DFT results

1. GeSe (germanium selenide) (C2/m, #12): rev-vdW-DF2 shear modulus (Hill average) 19.28 GPa, Young's modulus (Hill average) 47.66 GPa, Poisson's ratio (Hill average) 0.236
2. Mg3ZnIn4As4Se4 (R3m, #160): PET-OMat-S (machine-learned potential) shear modulus (Hill average) 21.35 GPa, Young's modulus (Hill average) 55.56 GPa, elastic constant C11 82.58 GPa, elastic constant C12 33.58 GPa, elastic constant C13 26.62 GPa, elastic constant C33 80.63 GPa
3. ordered Hf0.5Zr0.5Ag (P4mm, #99): SevenNet-0 (machine-learned potential) shear modulus (Hill average) 29.88 GPa, Young's modulus (Hill average) 81.84 GPa, elastic constant C11 119.0 GPa, elastic constant C12 92.22 GPa, elastic constant C13 95.53 GPa, elastic constant C33 139.3 GPa
4. CaMgCu2P2 (P-3m1, #164): PET-OMAD-S (machine-learned potential) shear modulus (Hill average) 51.22 GPa, Young's modulus (Hill average) 127.5 GPa, elastic constant C11 208.8 GPa, elastic constant C12 65.60 GPa, elastic constant C13 37.21 GPa, elastic constant C33 104.3 GPa
5. PtBiAs (P213, #198): SevenNet-l3i5 (machine-learned potential) shear modulus (Hill average) 22.09 GPa, Young's modulus (Hill average) 61.52 GPa, elastic constant C11 127.7 GPa, elastic constant C12 79.19 GPa, elastic constant C44 20.74 GPa, highest zone-centre vibration of the computed cell 177.1 cm⁻¹
6. ordered Hf0.5Ti0.5Ge2 (Amm2, #38): PET-MAD-S 1.6 (machine-learned potential) shear modulus (Hill average) 67.74 GPa, Young's modulus (Hill average) 167.5 GPa, Poisson's ratio (Hill average) 0.236, longitudinal speed of sound in a polycrystal 4.806 km/s, transverse speed of sound in a polycrystal 2.825 km/s, elastic Debye temperature 363.6 K
7. Ba4Au3 (C2/m): PET-OMat-S (machine-learned potential) shear modulus (Hill average) 6.82 GPa, Young's modulus (Hill average) 18.25 GPa, Poisson's ratio (Hill average) 0.339, longitudinal speed of sound in a polycrystal 2.123 km/s, transverse speed of sound in a polycrystal 1.049 km/s, elastic Debye temperature 99.56 K
8. ZrAgZn2 (Fm-3m): PET-OMat-S (machine-learned potential) shear modulus (Hill average) 39.27 GPa, Young's modulus (Hill average) 104.4 GPa, elastic constant C11 137.3 GPa, elastic constant C12 84.12 GPa, elastic constant C44 50.99 GPa, Poisson's ratio (Hill average) 0.329
9. Ti3NiAg2Al15 (Cm, #8): MACE-MPA-0 (machine-learned potential) shear modulus (Hill average) 32.43 GPa, Young's modulus (Hill average) 87.08 GPa, highest zone-centre vibration of the computed cell 299.7 cm⁻¹, energy of mixing from TiNiAl5 and TiAgAl5 in the R3m structure 12.28 meV/atom, Poisson's ratio (Hill average) 0.343, longitudinal speed of sound in a polycrystal 5.803 km/s
10. VMo4Sn (Cmmm, #65): MACE-MPA-0 (machine-learned potential) shear modulus (Hill average) 56.37 GPa, Young's modulus (Hill average) 154.5 GPa, highest zone-centre vibration of the computed cell 237.3 cm⁻¹, energy of mixing from Mo5Sn and V5Sn in the Cmmm structure -37.97 meV/atom, Poisson's ratio (Hill average) 0.370, longitudinal speed of sound in a polycrystal 5.375 km/s
11. NbRuAu (Cmcm, #63): MACE-MPA-0 (machine-learned potential) shear modulus (Hill average) 49.77 GPa, Young's modulus (Hill average) 136.6 GPa, Poisson's ratio (Hill average) 0.373, longitudinal speed of sound in a polycrystal 4.342 km/s, transverse speed of sound in a polycrystal 1.956 km/s, elastic Debye temperature 257.3 K
12. Co2PtPd (P4/nmm, #129): SevenNet-l3i5 (machine-learned potential) shear modulus (Hill average) 77.64 GPa, Young's modulus (Hill average) 199.6 GPa, elastic constant C11 333.5 GPa, elastic constant C12 69.86 GPa, elastic constant C13 120.8 GPa, elastic constant C33 163.6 GPa